DFT results

MgRh6P4 in P-6m2, cell and coordinates from the r²SCAN meta-GGA by DFT (r2SCAN) => G/A (ballistic) across (0001) 0.311 ×10¹⁵ S/m², G/A (ballistic) across (10-10) 0.306 ×10¹⁵ S/m², G/A (ballistic) across (11-20) 0.311 ×10¹⁵ S/m², G/A (ballistic) across (10-11) 0.319 ×10¹⁵ S/m²
D022 titanium trialuminide in I4/mmm, TiAl3 prototype, Pearson symbol tI8 by TASK (remark: not checked against measurements) => G/A (ballistic) across (001) 0.500 ×10¹⁵ S/m², G/A (ballistic) across (100) 0.547 ×10¹⁵ S/m², G/A (ballistic) across (110) 0.493 ×10¹⁵ S/m², G/A (ballistic) across (101) 0.542 ×10¹⁵ S/m², G/A (ballistic) across (111) 0.504 ×10¹⁵ S/m², mean ballistic G/A, averaged over all planes 0.524 ×10¹⁵ S/m²
MoPt2 in Immm by hybrid DFT (HSE06) (remark: not checked against measurements; the lattice has imaginary phonons at 295 K in one or more functionals) => G/A (ballistic) across (111) 1.04 ×10¹⁵ S/m², mean ballistic G/A, averaged over all planes 0.870 ×10¹⁵ S/m²
Mg2Au in Pnma, after r2SCAN structural relaxation, unit cell with b < a < c by DFT (r2SCAN) => G/A (ballistic) across (111) 0.711 ×10¹⁵ S/m²
RhZn in Pm-3m, cell and coordinates from the r²SCAN meta-GGA by r2SCAN + spin-orbit coupling => G/A (ballistic) across (001) 1.06 ×10¹⁵ S/m², G/A (ballistic) across (110) 1.01 ×10¹⁵ S/m², G/A (ballistic) across (111) 1.02 ×10¹⁵ S/m²
La3Ga in Pm-3m, cell and coordinates from the r²SCAN meta-GGA by DFT (r2SCAN) (remark: the lattice has imaginary phonons at 295 K in one or more functionals) => G/A (ballistic) across (001) 0.661 ×10¹⁵ S/m², G/A (ballistic) across (110) 0.679 ×10¹⁵ S/m², G/A (ballistic) across (111) 0.687 ×10¹⁵ S/m²
CaGa4 in I4/mmm, r2SCAN structure by r2SCAN + spin-orbit coupling => G/A (ballistic) across (001) 0.192 ×10¹⁵ S/m², G/A (ballistic) across (100) 0.421 ×10¹⁵ S/m², G/A (ballistic) across (110) 0.402 ×10¹⁵ S/m², G/A (ballistic) across (101) 0.395 ×10¹⁵ S/m², G/A (ballistic) across (111) 0.389 ×10¹⁵ S/m²
ReBe2 in P63/mmc, r2SCAN structure by DFT (r2SCAN) => G/A (ballistic) across (0001) 0.881 ×10¹⁵ S/m², G/A (ballistic) across (10-10) 0.706 ×10¹⁵ S/m², G/A (ballistic) across (11-20) 0.706 ×10¹⁵ S/m², G/A (ballistic) across (10-11) 0.766 ×10¹⁵ S/m²
MgIn3 in Pm-3m by DFT (r2SCAN) (remark: not checked against measurements) => G/A (ballistic) across (001) 0.767 ×10¹⁵ S/m², G/A (ballistic) across (110) 0.782 ×10¹⁵ S/m², G/A (ballistic) across (111) 0.764 ×10¹⁵ S/m², mean ballistic G/A, averaged over all planes 0.774 ×10¹⁵ S/m²
MgRh6As4 in P-6m2, cell and coordinates from the r²SCAN meta-GGA by DFT (r2SCAN) => G/A (ballistic) across (0001) 0.338 ×10¹⁵ S/m², G/A (ballistic) across (10-10) 0.328 ×10¹⁵ S/m², G/A (ballistic) across (11-20) 0.333 ×10¹⁵ S/m², G/A (ballistic) across (10-11) 0.342 ×10¹⁵ S/m²
HfCo2Si2 in I4/mmm by LAK (remark: not checked against measurements) => G/A (ballistic) across (001) 0.713 ×10¹⁵ S/m², G/A (ballistic) across (100) 0.486 ×10¹⁵ S/m², G/A (ballistic) across (110) 0.459 ×10¹⁵ S/m², G/A (ballistic) across (101) 0.514 ×10¹⁵ S/m², G/A (ballistic) across (111) 0.490 ×10¹⁵ S/m², mean ballistic G/A, averaged over all planes 0.564 ×10¹⁵ S/m²
beta-molybdenum monoboride, after r2SCAN structural relaxation, unit cell with c < a < b by r2SCAN + spin-orbit coupling => G/A (ballistic) across (111) 1.04 ×10¹⁵ S/m²
Mg2Rh in I4/mmm by RPBE (remark: not checked against measurements) => G/A (ballistic) across (001) 0.617 ×10¹⁵ S/m², G/A (ballistic) across (100) 0.550 ×10¹⁵ S/m², G/A (ballistic) across (110) 0.486 ×10¹⁵ S/m², G/A (ballistic) across (101) 0.540 ×10¹⁵ S/m², G/A (ballistic) across (111) 0.505 ×10¹⁵ S/m², mean ballistic G/A, averaged over all planes 0.555 ×10¹⁵ S/m²
AlB2-type magnesium diboride in P6/mmm, cell and coordinates from the r²SCAN meta-GGA by DFT (r2SCAN) => G/A (ballistic) across (0001) 0.685 ×10¹⁵ S/m², G/A (ballistic) across (10-10) 0.837 ×10¹⁵ S/m², G/A (ballistic) across (11-20) 0.840 ×10¹⁵ S/m², G/A (ballistic) across (10-11) 0.803 ×10¹⁵ S/m²
Sc3RhC4 in Immm, relaxed using the r2SCAN functional, a the shortest axis and c the longest by DFT (r2SCAN) (remark: the lattice has imaginary phonons at 295 K in one or more functionals) => G/A (ballistic) across (001) 0.119 ×10¹⁵ S/m², G/A (ballistic) across (100) 0.490 ×10¹⁵ S/m², G/A (ballistic) across (010) 0.544 ×10¹⁵ S/m², G/A (ballistic) across (110) 0.498 ×10¹⁵ S/m², G/A (ballistic) across (101) 0.474 ×10¹⁵ S/m², G/A (ballistic) across (011) 0.518 ×10¹⁵ S/m²
D022 Al3V in I4/mmm, r2SCAN structure by DFT (r2SCAN) => G/A (ballistic) across (001) 0.0995 ×10¹⁵ S/m², G/A (ballistic) across (100) 0.0720 ×10¹⁵ S/m², G/A (ballistic) across (110) 0.0690 ×10¹⁵ S/m², G/A (ballistic) across (101) 0.0799 ×10¹⁵ S/m², G/A (ballistic) across (111) 0.0748 ×10¹⁵ S/m²
Hf5Pd9P7 in Amm2, r²SCAN meta-GGA geometry, axes labelled b, c, a from longest to shortest by LAK => G/A (ballistic) across (111) 0.166 ×10¹⁵ S/m²
LuAuGe in P63mc, cell and coordinates from the r²SCAN meta-GGA by DFT (r2SCAN) => G/A (ballistic) across (0001) 0.0443 ×10¹⁵ S/m², G/A (ballistic) across (10-10) 0.0660 ×10¹⁵ S/m², G/A (ballistic) across (11-20) 0.0681 ×10¹⁵ S/m², G/A (ballistic) across (10-11) 0.0629 ×10¹⁵ S/m²
L12 MgAg3 in Pm-3m by DFT (r2SCAN) (remark: not checked against measurements) => G/A (ballistic) across (001) 0.835 ×10¹⁵ S/m², G/A (ballistic) across (110) 0.899 ×10¹⁵ S/m², G/A (ballistic) across (111) 0.879 ×10¹⁵ S/m², mean ballistic G/A, averaged over all planes 0.872 ×10¹⁵ S/m²
CrB-type vanadium monoboride by TASK (remark: not checked against measurements) => G/A (ballistic) across (111) 0.539 ×10¹⁵ S/m², mean ballistic G/A, averaged over all planes 0.556 ×10¹⁵ S/m²
HfPtAl in P-62c, cell and coordinates from the r²SCAN meta-GGA by r2SCAN + spin-orbit coupling => G/A (ballistic) across (0001) 0.283 ×10¹⁵ S/m², G/A (ballistic) across (10-10) 0.138 ×10¹⁵ S/m², G/A (ballistic) across (11-20) 0.139 ×10¹⁵ S/m², G/A (ballistic) across (10-11) 0.220 ×10¹⁵ S/m²
Li2RhIn in F-43m, r2SCAN structure by r2SCAN + spin-orbit coupling => G/A (ballistic) across (001) 0.722 ×10¹⁵ S/m², G/A (ballistic) across (110) 0.680 ×10¹⁵ S/m², G/A (ballistic) across (111) 0.684 ×10¹⁵ S/m²
B82-Zr2Al in P63/mmc, cell and coordinates from the r²SCAN meta-GGA by r2SCAN + spin-orbit coupling => G/A (ballistic) across (0001) 0.697 ×10¹⁵ S/m², G/A (ballistic) across (10-10) 0.514 ×10¹⁵ S/m², G/A (ballistic) across (11-20) 0.517 ×10¹⁵ S/m², G/A (ballistic) across (10-11) 0.597 ×10¹⁵ S/m²
MgZn2-type YRe2, cell and coordinates from the r²SCAN meta-GGA by LAK => G/A (ballistic) across (0001) 0.586 ×10¹⁵ S/m², G/A (ballistic) across (10-10) 0.455 ×10¹⁵ S/m², G/A (ballistic) across (11-20) 0.470 ×10¹⁵ S/m², G/A (ballistic) across (10-11) 0.528 ×10¹⁵ S/m²
tetragonal tungsten disilicide in I4/mmm, cell and coordinates from the r²SCAN meta-GGA by DFT (PBEsol) => G/A (ballistic) across (001) 0.150 ×10¹⁵ S/m², G/A (ballistic) across (100) 0.135 ×10¹⁵ S/m², G/A (ballistic) across (110) 0.138 ×10¹⁵ S/m², G/A (ballistic) across (101) 0.156 ×10¹⁵ S/m², G/A (ballistic) across (111) 0.148 ×10¹⁵ S/m²
RhSi (rhodium silicide) in Pnma, after r2SCAN structural relaxation, unit cell with b < a < c by DFT (r2SCAN) => G/A (ballistic) across (111) 0.325 ×10¹⁵ S/m²
simple cubic antimony, cell and coordinates from the r²SCAN meta-GGA by DFT (PBEsol) (remark: without dispersion, so weakly bound layers or chains may lie too far apart; the lattice has imaginary phonons at 295 K in one or more functionals) => G/A (ballistic) across (001) 0.935 ×10¹⁵ S/m², G/A (ballistic) across (110) 1.10 ×10¹⁵ S/m², G/A (ballistic) across (111) 1.21 ×10¹⁵ S/m²
TiAl3-type HfGa3 by hybrid DFT (HSE06) (remark: not checked against measurements) => G/A (ballistic) across (001) 0.457 ×10¹⁵ S/m², G/A (ballistic) across (100) 0.523 ×10¹⁵ S/m², G/A (ballistic) across (110) 0.479 ×10¹⁵ S/m², G/A (ballistic) across (101) 0.521 ×10¹⁵ S/m², G/A (ballistic) across (111) 0.482 ×10¹⁵ S/m², mean ballistic G/A, averaged over all planes 0.495 ×10¹⁵ S/m²
ordered PtCd0.5Zn0.5 in P4/mmm by TASK (remark: not checked against measurements) => G/A (ballistic) across (001) 0.727 ×10¹⁵ S/m², G/A (ballistic) across (100) 0.643 ×10¹⁵ S/m², G/A (ballistic) across (110) 0.584 ×10¹⁵ S/m², G/A (ballistic) across (101) 0.628 ×10¹⁵ S/m², G/A (ballistic) across (111) 0.604 ×10¹⁵ S/m², mean ballistic G/A, averaged over all planes 0.643 ×10¹⁵ S/m²
MnP-type iridium monosilicide in Pnma by RPBE (remark: not checked against measurements; the lattice has imaginary phonons at 295 K in one or more functionals) => G/A (ballistic) across (001) 0.341 ×10¹⁵ S/m², G/A (ballistic) across (100) 0.214 ×10¹⁵ S/m², G/A (ballistic) across (010) 0.701 ×10¹⁵ S/m², G/A (ballistic) across (110) 0.615 ×10¹⁵ S/m², G/A (ballistic) across (101) 0.267 ×10¹⁵ S/m², G/A (ballistic) across (011) 0.652 ×10¹⁵ S/m²
gallium-I, r²SCAN meta-GGA geometry, axes labelled b, c, a from longest to shortest by DFT (PBEsol) => G/A (ballistic) across (001) 0.366 ×10¹⁵ S/m², G/A (ballistic) across (100) 0.642 ×10¹⁵ S/m², G/A (ballistic) across (010) 0.231 ×10¹⁵ S/m², G/A (ballistic) across (110) 0.579 ×10¹⁵ S/m², G/A (ballistic) across (101) 0.535 ×10¹⁵ S/m², G/A (ballistic) across (011) 0.338 ×10¹⁵ S/m²
L21 Cu2TiAl, cell and coordinates from the r²SCAN meta-GGA by DFT (PBEsol) => G/A (ballistic) across (001) 0.609 ×10¹⁵ S/m², G/A (ballistic) across (110) 0.649 ×10¹⁵ S/m², G/A (ballistic) across (111) 0.692 ×10¹⁵ S/m²